{"formula": "magnesium indium sulfide (MgIn2S4)", "sg": "Imma, #74", "xc": "r2SCAN", "theoretical least direct gap [eV]": 1.51}